Computed values

| Crystal | Symmetry | Theory | Compression modulus [GPa] |
|---|---|---|---|
| ordered Mg₇Ga₀.₅Al₀.₅ | P6̄m2, No. 187 | r2SCAN | 43 |
| Ti₃MgN₄ | C2/m, No. 12 | r2SCAN | 260 |